Calculated properties

| compound | system | functional | remark | result |
|---|---|---|---|---|
| Pt on Pd's site in amorphous Pd78Cu6Si16 | mean over sites | r2SCAN meta-GGA | not checked against measurements; a learned potential made the glass; some hops end in hardly any well; sites were chosen for an easy hop of the host's atom | Em into a neighbouring V_Pd 0.45 eV |
| non-crystalline Al₂O₃ with 7.2 surface OH groups per square nanometer | reaction O-[C3H9Si]* + Ru(EtCp)2 → O-Ru(EtCp)* + [C3H9Si]EtCp (Ru(EtCp)2 = bis(ethylcyclopentadienyl)ruthenium) at a full inhibitor layer of (dimethylamino)trimethylsilane (bound by SiMe3(NMe2) + H* → SiC3H9* + C2H7N; 2.7 per nm²), 1.11 nm² cell | optB88-vdW//r2SCAN+rVV10 | not checked against measurements; one patch of a glass that a learned potential made; the slab has a lower form | final-state energy with products adsorbed, relative to reactants at infinite separation 2.86 eV; reaction energy to the fully separated products, referenced to the separated reactants 3.49 eV |
| polar orthorhombic (Pca21) Hf₀.₅Zr₀.₅O₂ with Ti on 6.25% of the cation sites | (111) film at -2% biaxial strain, one quasi-random Hf15Zr15Ti2O64 cell, single domain, axis 1 the long one and 3 along the polarization as counted from fluorite | r2SCAN+rVV10 | not checked against measurements | elastic stiffness coefficient c44 (Voigt notation) 94 GPa; elastic stiffness coefficient c55 (Voigt notation) 101 GPa; elastic stiffness coefficient c66 (Voigt notation) 141 GPa |
| CH₃C adlayer on the Rh(211) surface | 1.07 nm² cell | RPBE//rev-vdW-DF2 | - | adsorbate formation energy averaged over the layer, 9.4 nm⁻², with chemical potentials set by CH₄(g) and H₂(g) 2.40 eV; adsorbate formation energy averaged over the layer, 11.2 nm⁻², with chemical potentials set by CH₄(g) and H₂(g) 2.78 eV |
| aqueous-phase scission of the silicon–oxygen bond in Si(OH)₃-OSiH₃ (a molecular model for SiO₂) by HF | no further explicit waters, etchant at 1 mol/L, associative path | ωB97M-V/C-PCM//B3LYP-D4 | this method missed its lab check | ΔG‡(25 °C, largest rise from reactants or any earlier minimum) 101.2 kJ mol⁻¹; log10 of the Eyring rate constant per bond (s⁻¹) at 25 °C and 1 M etchant -4.9 |
| Br-substituted SnO₂ (P42/mnm, O-site dopant fraction x = 2.08%, N_Br = 1.1×10²¹ cm⁻³) | periodic array of neutral dopants, at the undoped r2SCAN lattice, site symmetry m, no spin-orbit coupling | HSE06 on r2SCAN geometries | not checked against measurements; another form is close in energy, and other methods may prefer it | free-electron count per dopant 1 |
| gas-phase reaction GeCl3(NSi2H6) → GeCl3 + NSi2H6 | NSi2H6: disilylamido | ωB97M(2)//PBE0-D3(BJ) | not checked against measurements | bond dissociation enthalpy (BDE) at 298 K 389.7 kJ mol⁻¹ |
| gas-phase electron-impact dissociative ionization e + WOBr₄ → WOBr₃⁺ + Br + 2e | - | PBE0-D3(BJ)//ωB97X-D3(BJ) | not checked against measurements | Eth (thermochemical, 0 K) 9.91 eV |
| CH₃C(CH₂)(CH₃)N on tetragonal WSi₂(112) with Si termination | - | optB88-vdW//rev-vdW-DF2 | the same calculation in rev-vdW-DF2 missed its lab check | formation energy relative to CH₄(g), NH₃(g) and H₂(g) 1.70 eV |
| initially bare α-quartz SiO2(0001), closed by siloxane bridges, after adsorbing 3.5 HCl per nm² | reaction HCl(g) → HCl(surface, split or whole), 1.44 nm² cell | r2SCAN+rVV10 | not checked against measurements; a rebuilt layer, which a real surface needn't reach | mean energy of reaction for building up this coverage from zero -0.75 eV; coverage-averaged reaction energy, 2.8 nm⁻² → this coverage -1.01 eV |
| CH₃ on OH/H-terminated Si(100)-(2×1), one of each per dimer, with the OH groups all on one side of the dimer row | coverage 0.85 per nm², intact | r2SCAN+rVV10 | not checked against measurements; a self-trapped state could be lower; the gap nearly closes, so it's sensitive to the cell and method; at best metastable, as a reacted form is lower in r2SCAN+rVV10; a bond of the surface opens | adsorbate binding energy Eb (more negative = stronger binding) -1.10 eV |
| organosilicate glass (SiCOH) with one methyl group to each Si (modelled as Si22C22O33H66) | reaction Si-CH3 + HF → Si-F + CH4 of one molecule with one Si-CH3 bond, at one 1.84 Å bond picked as typical, with the attacked Si bonded to 3 O and 1 C, and the leaving C to 3 H and 1 Si at angles of 110°, 111° and 112° to the bond, at the transition state | r2SCAN+rVV10 | the glass is a bond-switching model | net charge on the attacked Si by Bader partitioning 3.21 e; net Bader charge on the departing C -0.69 e; partial charge (Bader) on the molecule's F -0.80 e; net Bader charge on the transferring H 0.46 e |